First-principles data

At the GW (G0W0@LDA) level, WO3 (Pm-3m) (+0.8% biaxial strain in the (001) plane) shows a calculated minimum direct energy gap of 2.309 eV. In experiments on unstrained WO3 (P21/c), the smallest direct gap is 3.5 eV (direct optical gap, photoelectrochemical).

According to B3PW91, TiGeO4 (F-43m) (at 3 GPa) has a calculated minimum direct energy gap of 6.657 eV.

According to HSE06@PBE, Mg2CdZn3O6 (Cm) (-2.25% uniaxial strain along [001], other dimensions held) has a calculated minimum direct energy gap of 2.875 eV.

According to hybrid DFT (HSE06), ZrSnS3Se (P3m1) (-2.4% biaxial strain in the (0001) plane) has a calculated minimum direct energy gap of 1.962 eV.